First-principles data

With PBEsol, we obtain for GaCoF₆ [No. 148] a V/N of 11.8 A^3/atom.

Calculations on cyanobenzene [No. 7] with LDA yield a conduction-band effective mass of 2.33 m_0.

Calculations on CaCu₄As₂ [No. 166] with WC yield a calculated band gap of 0.00 eV.

Calculations on Ti₆P₂O [No. 12] with HSE06 yield an electronic density of states near the Fermi level (within about 0.2 eV) of 0.401 states/eV per atom.

With HSE06, we obtain for Cs₄IrS₄ [No. 12] (remark: not the ground state) a V/N of 36.6 A^3/atom.

With PBEsol, we obtain for Sr₂CoGe [No. 160] (using the Sr₂IrGe cell parameters) an electronic density of states near the Fermi level (within about 0.2 eV) of 1.062 states/eV per atom and a Poisson's ratio from the Hill-averaged bulk and shear moduli of 0.254.

Calculations on In₃GaBi₄ [No. 166] (using the In₃GaSb₄ cell parameters) with PBEsol yield an electronic density of states near the Fermi level (within about 0.2 eV) of 0.562 states/eV per atom.

Calculations on diarsenic trioxide [No. 160] (ε_[11̄00] = -3%, uniaxial) with HSE06+D3 (remark: doubtful: two programs disagree under rVV10) yield a lattice constant c of 11.47 Å.

Calculations on IrCo₂Pd₂ [No. 85] with r2SCAN yield a V/N of 13.4 A^3/atom.

With PET-OMat-S+D3(BJ) (machine-learned potential), we obtain for BaScAuTe₃ [No. 63] (biaxial ε∥ = -1.6%, (001) plane) a strain energy of 4.736 meV per atom and an average in-plane stress (tensile positive) of -1.676 GPa.

With AM05, we obtain for C₃₈H₄₀Cl₆N₆O₂S₂ [No. 2] (at 2 gigapascals) (remark: doubtful) a conduction-band effective mass of 0.93 m_0.

Calculations on La₄NiPdN₄ [No. 65] (biaxial ε∥ = +3.6%, (001) plane) with PBEsol yield a V/N of 17.8 A^3/atom.